Computed values

Compound & Symmetry & Case & Method & Remark & Formation energy [eV per atom] \\
\hline
MgY2Zn2Cd2 & P-1 & P-1 order with 29% unlike pairs & PBEsol & - & -0.30 \\
MgSnO$_2$ & I4mm & - & HSE06+D3(BJ) & - & -1.95 \\
Sc$_2$W$_2$BC$_2$ & P1 & - & PBEsol & - & -0.38 \\
LaNiRuIn$_2$ & P4/nmm & - & PBEsol & - & -0.23 \\
InAlTe$_2$ & R-3m & - & LDA & doubtful: it includes the strain energy of another functional's geometry & -0.27 \\
PtNiGeSi & P4mm & - & PBEsol & - & -0.41 \\
Li$_2$CdPbO$_4$ & Imma & Imma order with 62% unlike pairs & SevenNet-l3i5 (machine-learned potential) & - & -1.22 \\
HfV$_3$In$_2$C$_2$ & P3m1 & - & r2SCAN & - & -0.52 \\
Sc2Fe4SiGeC2 & Amm2 & - & r²SCAN+rVV10 & - & -0.32 \\
Ga$_3$AlN$_2$P$_2$ & Pm & - & r2SCAN & - & -0.52 \\
AsCl$_5$ & P6$_3$/mmc & - & MS0 & doubtful: it includes the strain energy of another functional's geometry & -0.49 \\
Ta5Mn4Ni & P4/mmm & - & HSE06 & - & 0.29 \\
Ti$_2$Fe$_3$Al & P4/mmm & - & LDA & doubtful: it includes the strain energy of another functional's geometry & -0.55 \\
Ba$_2$CuCd$_4$Al$_3$ & P-4m2 & - & optPBE-vdW & - & -0.22 \\
BaSrHgSi & F-43m & - & BEEF-vdW & - & -0.39 \\
Pd$_2$CuAl$_4$ & R-3m & - & PBEsol & - & -0.60 \\
TaIr2Co & Ama2 & - & r2SCAN & - & -0.49 \\
Ca$_2$RuCoSn$_4$ & Amm2 & - & HSE06 & - & -0.33 \\
LiNaBi$_2$Te$_4$ & Imma & Imma order with 62% unlike pairs & r2SCAN & - & -0.56 \\
Cs$_2$SrF$_4$ & I4/mmm & - & mBEEF & - & -3.45 \\
LiFe$_3$C & Pm-3m & - & AM05 & doubtful: it includes the strain energy of another functional's geometry & 0.10 \\
Ni4In & Imma & - & r²SCAN+rVV10 & - & 0.00 \\
Hf$_3$TiRh$_4$Si$_4$ & Pm & - & HSE06 & - & -1.21 \\
MoCo$_3$Si$_2$ & P4/mmm & - & r2SCAN & - & -0.30 \\